Simulation summary

We ran r2SCAN on PdIn₄ (#123) and found that its field gradient Vzz (Pd) is 0.95 ×10²¹ V/m², its field gradient's asymmetry (Pd) is 0.00, its quadrupole coupling size (Pd) is 15.1 MHz, its highest NQR line (Pd) is 4.53 MHz, its field gradient Vzz (In) is 11.9 ×10²¹ V/m² and its field gradient's asymmetry (In) is 0.26.
We ran r²SCAN+rVV10 on HgZr₂Br₄ (#12) and found that its electrons per atom (filled shells, Hg 5d) is 10, its band centre from the valence band top (filled shells, Hg 5d) is -5.81 eV, its electrons per atom (filled shells, Zr 4d) is 3.0, its band centre from the valence band top (filled shells, Zr 4d) is -2.44 eV, its electrons per atom (filled shells, Br 4p) is 5.3 and its band centre from the valence band top (filled shells, Br 4p) is -4.78 eV.
We ran r2SCAN on HfZrCuIn (#99) and found that its permittivity at 633 nm (ε1) is -3.1 and its permittivity at 633 nm (ε2) is 15.
We ran r²SCAN+rVV10 on TaSbSe₄ (#12) and found that its shear modulus is 23.4 GPa, its Young's modulus is 56.9 GPa, its Poisson ratio is 0.22, its density is 6.69 g/cm³, its hydrostatic bulk modulus is 26.9 GPa and its universal anisotropy index is 3.6.